Crystal & Case & Theory & Remark & Ga 2p binding energy relative to the average for gallium in the defect-free film [eV] \\
\hline
low-density amorphous InGaZnO4 (5.24 g/cm³) & Ga atom (neighbours O at 1.78, 1.84, 1.87 and 1.90 Å; nearest metal In at 2.98 Å; 2.31 Å from the defect) at interstitial H (charge +1; as a hydroxyl; nearest metals Ga at 2.3 Å, Zn at 2.6 Å, Zn at 2.8 Å, Ga at 3.3 Å and In at 3.5 Å) & HSE06 ΔSCF on r2SCAN geometries & not checked against measurements; a learned potential made the glass; without the cell's charged background, about 0.2 eV higher per unit of positive charge & 0.48 \\